Crystal  Space group  System  Theory  Remark  Result
polar orthorhombic hafnium dioxide  Pca2_1  tantalum-for-hafnium substitution paired with a zirconium-for-hafnium substitution, charge 0, spin 1/2, about C1 symmetry, nucleus: O with 3 Hf at 2.12 to 2.24 Å and 1 Ta at 2.13 Å, 2.13 Å from the atom with the most spin  HSE06 hybrid DFT  the electron may be partly the host's own  ¹⁷O Fermi contact term 1.05 MHz; uniaxial hyperfine constant b of the oxygen-17 nucleus (A∥ = a + 2b) -4.46 MHz; ¹⁷O NQCC -1.85 MHz; ηQ 0.72; Voronoi spin population of the atom 0.040 electrons; spin-up minus spin-down p occupation in the atom's PAW sphere 0.009 electrons
alpha-Al2O3  R-3c  C on O's site next to C on O's site, charge -1, spin 1/2, about C1 symmetry, nucleus: O with 4 Al at 1.87 to 1.93 Å, 2.81 Å from the atom with the most spin  r2SCAN on HSE06 geometries  in a test radical the isotropic part was over 25% off the all-electron value  ¹⁷O Fermi contact term -12.1 MHz; uniaxial hyperfine constant b of the oxygen-17 nucleus (A∥ = a + 2b) -2.76 MHz
monoclinic zirconium oxide  P2_1/c  nitrogen-for-oxygen substitution paired with a niobium-for-zirconium substitution, charge -1, spin 1/2, on the O site with 4 Zr at a mean 2.21 Å, about C1 symmetry, nucleus: O with 3 Zr at 2.16 to 2.26 Å and 1 Nb at 2.20 Å, 2.2 Å from the atom with the most spin  HSE06 hybrid DFT  -  ¹⁷O Fermi contact term -0.24 MHz; uniaxial hyperfine constant b of the oxygen-17 nucleus (A∥ = a + 2b) -3.73 MHz; ¹⁷O NQCC -1.06 MHz; ηQ 0.31; Voronoi spin population of the atom 0.036 electrons; spin-up minus spin-down p occupation in the atom's PAW sphere 0.009 electrons